DFT results

Calculations on rhombohedral CsScS2 (#166) with PBE yield a net spin moment of 0.0 μB/atom.

Calculations on orthorhombic RbCuZrS3 (#63) with r²SCAN+rVV10 yield a cell volume per atom of 22 Å^3/atom.

With PBE, we obtain for orthorhombic Ce3Ga5 (#63) a crystallographic density Dx of 7.04 g/cm3, a ΔE vs. competing phases of -2 meV atom⁻¹, a cohesion energy of 3.85 eV/atom and a density of states at the Fermi energy of 1.74 per eV per atom.

Calculations on monoclinic Bi2HgO2S2 (#12) with HSE06 yield a calculated min. direct gap of 3.20 eV.

Calculations on orthorhombic Rb2HfSe3 (#36) with PBE yield a net spin moment of 0.0 μB/atom.

Calculations on PbSnBr4 (P21) with rev-vdW-DF2 yield a cell volume per atom of 33 Å^3/atom.

With r²SCAN+U+rVV10, we obtain for rhombohedral Tl3VI6 (#146) (remark: the magnetic order is undecided) a net spin moment of 0.2 μB/atom.

With PBEsol, we obtain for hexagonal HfRhGe (#189) an enthalpy of formation of -0.9 eV/atom.

Calculations on cubic MgFeCr4O8 (#216) with r²SCAN+U yield an enthalpy of formation of -2.4 eV/atom.

With r²SCAN+rVV10, we obtain for hexagonal UPuBr6 (#174) a crystallographic density Dx of 6.71 g/cm3, a ΔE vs. competing phases of -4 meV atom⁻¹, a cohesion energy of 4.18 eV/atom and a density of states at the Fermi energy of 0.91 per eV per atom.

Calculations on orthorhombic Na3Mn8As3Te5 (#25) with r²SCAN+rVV10 yield a largest site-resolved magnetic moment of 4.02 μ_B, a magnetisation μ0M of 0.00 T and an E(lowest non-FM order) − E(FM) of -410 meV per magnetic atom.

When MnTiF6 (VF3 type, R-3c) is measured, the density is 3.09 g/cm³ (powder, X-ray density). With PBE, we obtain for rhombohedral MnTiF6 (#148) a crystallographic density Dx of 2.85 g/cm3, a ΔE vs. competing phases of -67 meV atom⁻¹ and a cohesion energy of 5.06 eV/atom.

Calculations on tetragonal CrVO5 (#85) (bands: r2scan) with r²SCAN yield a bandwidth of the frontier d states of 1.00 eV, a largest hopping integral in the frontier d bands of 0.112 eV, an electronic dimensionality from the connectivity of the dominant hopping integrals of 2 and an on-site energy spread within the frontier d manifold of 0.00 eV.

With r²SCAN, we obtain for tetragonal LaAu3Si (#107) an enthalpy of formation of -0.7 eV/atom.

With r²SCAN, we obtain for tetragonal Ni5O6 (#123) a net spin moment of 0.0 μB/atom.

Calculations on Ta5RuB4 (P4/m) with PBE yield a net spin moment of 0.0 μB/atom.

With r²SCAN+U, we obtain for tetragonal MnAu2O4 (#88) an enthalpy of formation of -0.8 eV/atom.

With r²SCAN+U, we obtain for trigonal TiV4O6 (#162) an enthalpy of formation of -2.4 eV/atom.

Calculations on tetragonal TiTaTe (#129) with r²SCAN+rVV10 yield an enthalpy of formation of -0.5 eV/atom.

With r²SCAN, we obtain for monoclinic AgAuS (#4) a net spin moment of 0.0 μB/atom.

With r²SCAN, we obtain for rhombohedral NaPdF6 (#148) a crystallographic density Dx of 3.71 g/cm3, a ΔE vs. competing phases of -12 meV atom⁻¹, a cohesion energy of 3.02 eV/atom and a density of states at the Fermi energy of 0.72 per eV per atom.

Calculations on tetragonal Li2WS4 (#82) with LDA yield a cell volume per atom of 21 Å^3/atom.

With DD-r²SCANH, we obtain for Li3Sc(BO3)2 (P21/c) a DD-r2SCANH minimum direct gap minus fundamental gap of 0.05 eV.

With r²SCAN+U, we obtain for rhombohedral Ca2YMo3O8 (#166) a calculated band gap of 2.8 eV.